Computed values

α-cristobalite SiO2(101) surface with 4.9 single silanol groups per nm², C atom (in a molecule with no bond to the surface; bonded to 2 H and 2 C; C-C 1.52 Å) of intact adsorbed butanal, adsorption density 0.61 nm⁻² | r2SCAN ΔSCF on r2SCAN+rVV10 geometries (remark: its lab check passed, but had no case like this; at best metastable, as a reacted form is lower) | core-level C 1s binding energy (from the vacuum level of the adsorbate-free surface, calibrated to one measured line): 290.77 eV